Calculated properties

Task: estimate the HSE06@PBE result for a two-dimensional (2D) nanosheet of 1T-hafnium disulphide [P$\bar{3}$m1] (3-layer slab).
Answer: theoretical direct gap E$_g$,dir 2.934 eV

In the lab, bulk PbSe (rocksalt, Fm-3m) shows a smallest direct gap of 0.29 eV (300 K, direct).
Task: estimate the PBE0@PBE result for a sheet of PbSe [Cmcm] (4 layers).
Answer: theoretical direct gap E$_g$,dir 1.976 eV